{"compound": "Ba₂Ni₃Pt", "space_group": "#166", "method": "DFT (r2SCAN)", "DOS within ~0.2 eV of E_F [states/eV per atom]": 0.460, "shear modulus (VRH average) [GPa]": 25.53, "Hill-averaged Young's modulus [GPa]": 69.70, "C11 [GPa]": 119.7, "C12 [GPa]": 65.33, "C13 [GPa]": 70.07}